Computed values

crystal & case & method & remark & result \\
\hline
clean TiN(100) surface & reaction SiMe2(nBu)(NMe2) → C8H20NSi* + H* (by C-H scission, with the H going to the surface's N; SiMe2(nBu)(NMe2) = butyl(dimethylamino)dimethylsilane), 1.16 nm² supercell & rev-vdW-DF2//r2SCAN+rVV10 & r2SCAN+rVV10 missed its lab check on barriers; crowded by its periodic images & barrier height measured from the adsorbed state 1.16 eV; ΔE$_{TS}$ (vs. separated reactants) -0.08 eV \\
Cl/Si(001)-(2×1), Cl-covered everywhere but the reaction site & reaction Cl* + H* → HCl(g) (recombinative desorption) at the two atoms of one dimer (Si-Cl and Ge-H), 2.36 nm² surface cell & rev-vdW-DF2//r2SCAN+rVV10 & r2SCAN+rVV10 missed its lab check on barriers & activation energy 1.88 eV; reverse activation energy from the adsorbed products 0.19 eV; overall energy barrier including desorption (largest rise from any state to a later one) 2.31 eV \\
amorphous Si$_3$N$_4$ surface with 4.3 NH$_2$ nm⁻² and 4.3 NH nm⁻² & reaction NH2* + nPrCOOH → C4H7O2* + NH3 (nPrCOOH = butanoic acid), 1.16 nm² supercell & HSE06-D3(BJ)//r2SCAN+rVV10 & r2SCAN+rVV10 missed its lab check on barriers; its edge-sharing tetrahedra may be unusually reactive; one patch of a glass that a learned potential made; the slab has a lower form & barrier height measured from the adsorbed state 1.00 eV; ΔE$_{TS}$ (vs. separated reactants) -0.19 eV \\
bare Si(001)-2×1 & reaction GeH3SiH3(g) → GeH2SiH3* + H* (dissociative adsorption) at the two atoms of one dimer (bare Si and bare Si), 2.36 nm² supercell & RPBE//r2SCAN+rVV10 & r2SCAN+rVV10 missed its lab check on barriers & intrinsic activation energy (adsorbed state to transition state) 0.13 eV; transition state energy E$_{TS}$ referenced to the non-interacting reactants 0.20 eV; E$_a$ (reverse) 1.94 eV; effective activation barrier E$_{eff}$ (maximum height of any state above any preceding state) 0.20 eV \\
clean W(110) surface & etch step NF3(g) → F (on 1 W) + NF2 (on 1 W) (NF3 breaking its N-F bond), 1.13 nm² surface cell & r2SCAN+rVV10 & not checked against measurements & barrier height measured from the adsorbed state 0.02 eV; apparent activation barrier relative to the separated reactants -0.51 eV; E$_b$,rev 3.66 eV; max_(i<j) (E$_j$ − E$_i$) along the reaction path 0.02 eV \\
amorphous SiO$_2$ with 4.1 OH/nm² & reaction O-SiH3* + H2O → O-SiH2(OH)* + H2 (co-reactant's ligand exchange; following O-H* + SiH3(NiPr2) → O-SiH3* + HNiPr2; the grafted Si is bonded to one O of the surface), 1.45 nm² surface cell & ωB97M-V//r2SCAN+rVV10 & r2SCAN+rVV10 missed its lab check on barriers; one patch of a glass that a learned potential made & ΔE‡ (from the adsorbed state) 1.39 eV; relative energy of the transition state (zero = separated reactants) 0.77 eV; reverse activation energy from the adsorbed products 2.03 eV \\
Ru(0001) clean surface & reaction TiCl3* → TiCl2* + Cl* (further dissociation; following TiCl4 → TiCl3* + Cl*; the grafted Ti is bonded to three Ru of the surface), 1.01 nm² surface cell & r2SCAN+rVV10 & not checked against measurements; a higher saddle may lie on the way; the saddle covers only a later part of the step & ΔE‡ (from the start of the path) 0.16 eV; energy barrier of the reverse step 0.25 eV; ΔE‡_overall, largest rise from any state to a subsequent one 0.16 eV \\
amorphous-phase MgAl$_2$O$_4$ & reaction Mg-O + H2O → Mg-OH + H-O of one molecule with one Mg-O bond, at one 2.14 Å bond picked for a low product, with the attacked Mg bonded to 5 O, and the leaving O to 2 Al and 2 Mg at angles of 106°, 116° and 130° to the bond & rev-vdW-DF2 on r2SCAN+rVV10 geometries & barely checked against measurements; a learned potential made the glass; other bonds change too; probably about 0.2 eV too low, to judge by coupled cluster on molecules; the search is unsure in glasses with a metal & energy barrier relative to the most stable pre-reaction complex at the bond 0.35 eV \\
clean Si(001)-(2×1) with one Sb atom in the nearest equivalent top-layer site not bonded to the reaction site & reaction SiH4(g) → SiH3* + H* (dissociative adsorption) at the two atoms of one dimer (bare Si and bare Si), 2.36 nm² surface cell & rev-vdW-DF2//r2SCAN+rVV10 & r2SCAN+rVV10 missed its lab check on barriers & ΔE‡ (from the adsorbed state) 0.30 eV; relative energy of the transition state (zero = separated reactants) -0.02 eV; energy barrier of the reverse step 2.07 eV; ΔE‡_overall, largest rise from any state to a subsequent one 0.30 eV \\
hydroxylated α-Al2O3(0001), with 15.3 bridging OH per nm² & reaction O-H* + (O)2AlEt* → (O)3Al* + C2H6 (later ligand exchange; following O-H* + AlEt3 → O-AlEt2* + C2H6 and then O-H* + O-AlEt2* → (O)2AlEt* + C2H6; the grafted Al is bonded to one Al, two O and one OH of the surface), 1.37 nm² cell & r2SCAN+rVV10 & this method missed its lab check on barriers & activation energy 1.91 eV \\
amorphous TiO2 & reaction Ti-O + HF → Ti-F + H-O of one molecule with one Ti-O bond, at the bond with the lowest transition state found & rev-vdW-DF2 on r2SCAN+rVV10 geometries & barely checked against measurements; a learned potential made the glass; probably about 0.2 eV too low, to judge by coupled cluster on molecules; the search is unsure in glasses with a metal; the molecule may have easier ways to react; the attacked bond doesn't fully break; includes the molecule's move from another atom, where it may react more easily & energy barrier relative to the most stable pre-reaction complex at the bond 0.13 eV \\
H/Ge(001)-(2×1), H-covered everywhere but the reaction site & reaction SiH2Cl2(g) → SiHCl2* + H* (dissociative adsorption) at the two atoms of one dimer (bare Ge and bare Ge), 2.56 nm² surface cell & r2SCAN+rVV10 & this method missed its lab check on barriers & ΔE‡ (from the adsorbed state) 0.46 eV; relative energy of the transition state (zero = separated reactants) 0.05 eV; energy barrier of the reverse step 1.86 eV; ΔE‡_overall, largest rise from any state to a subsequent one 0.46 eV \\
amorphous-phase Zn$_2$SiO$_4$ & reaction Si-O + HF → Si-F + H-O of one molecule with one Si-O bond, reaction at Si in 4-fold O coordination, cleaving a representative 1.63 Å bond to O that is linked to 1 Si and 2 Zn at 122° and 129° to the cleaved bond & rev-vdW-DF2 on r2SCAN+rVV10 geometries & barely checked against measurements; a learned potential made the glass; other bonds change too; probably about 0.2 eV too low, to judge by coupled cluster on molecules; the search is unsure in glasses with a metal; the molecule is no longer intact at the start; a higher saddle may lie on the way & energy barrier relative to the most stable pre-reaction complex at the bond 0.08 eV \\
hydroxylated monoclinic HfO$_2$(-111) surface with terminal and bridging OH densities of 2.3 and 2.3 nm⁻², respectively & reaction O-H* + Hf(NEtMe)4 → O-Hf(NEtMe)3* + HNEtMe (first ligand exchange), 1.31 nm² surface cell & rev-vdW-DF2//r2SCAN+rVV10 & r2SCAN+rVV10 missed its lab check on barriers; a lower path may exist & ΔE‡ (from the adsorbed state) 0.17 eV; relative energy of the transition state (zero = separated reactants) -1.75 eV; reverse activation energy from the adsorbed products 0.76 eV \\
bare TiC(100) & reaction H2 → H* + H*, 1.21 nm² cell & RPBE//r2SCAN+rVV10 & r2SCAN+rVV10 missed its lab check on barriers & barrier height measured from the adsorbed state 0.86 eV; ΔE$_{TS}$ (vs. separated reactants) 0.93 eV \\
amorphous-phase Y$_2$Si$_2$O$_7$ & reaction Y-O + H2O → Y-OH + H-O of one molecule with one Y-O bond, one typical site: 2.31 Å bond, attacked Y with 7 O neighbors, leaving O with 1 Si and 2 Y neighbors, angles to the bond 87° and 127° & r2SCAN+rVV10 & barely checked against measurements; a learned potential made the glass; other bonds change too; probably about 0.2 eV too low, to judge by coupled cluster on molecules; the search is unsure in glasses with a metal; the highest of 2 saddles; the H passes by way of another atom; includes the molecule's move from another atom, where it may react more easily; the attacked bond doesn't fully break & energy barrier relative to the most stable pre-reaction complex at the bond 0.75 eV \\
amorphous Hf2Si2O5N2 & reaction Hf-N + NH3 → Hf-NH2 + H-N of one molecule with one Hf-N bond, at the bond with the lowest transition state found & r2SCAN on r2SCAN+rVV10 geometries & barely checked against measurements; a learned potential made the glass; probably about 0.2 eV too low, to judge by coupled cluster on molecules; the search is unsure in glasses with a metal; the attacked bond doesn't fully break; a higher saddle may lie on the way; includes the molecule's move from another atom, where it may react more easily & energy barrier relative to the most stable pre-reaction complex at the bond 1.17 eV \\
H-covered GaN(0001)-2×2 with N adatoms & reaction Mg(C5H5)2(g) + H* → MgC5H5* + C5H6(g) (exchange with a surface group; the molecule's C atom bonds to the surface group's H atom, and the rest of the molecule stays on the surface) at a surface N adatom, 1.05 nm² cell & rev-vdW-DF2//r2SCAN+rVV10 & not checked against measurements; the saddle covers only part of the step & ΔE‡ (from the adsorbed state) 1.44 eV; relative energy of the transition state (zero = separated reactants) 0.63 eV; reverse barrier (from the adsorbed state) 0.65 eV; overall energy barrier including desorption (largest rise from any state to a later one) 1.44 eV \\
amorphous Si$_2$N$_2$O surface model with NH$_2$, OH and NH groups at respective areal densities of 1.7, 3.4 and 3.4 nm⁻² & reaction O-H* + Ru(EtCp)2 → O-Ru(EtCp)* + EtCpH (Ru(EtCp)2 = bis(ethylcyclopentadienyl)ruthenium), 1.18 nm² supercell & r2SCAN+rVV10 & this method missed its lab check on barriers; its edge-sharing tetrahedra may be unusually reactive; one patch of a glass that a learned potential made; the slab has a lower form & barrier height measured from the adsorbed state 2.14 eV; ΔE$_{TS}$ (vs. separated reactants) 1.17 eV \\